At the r2SCAN+SOC level, NbWB2 [Pmc21] shows a heat of formation of -0.61 eV/atom.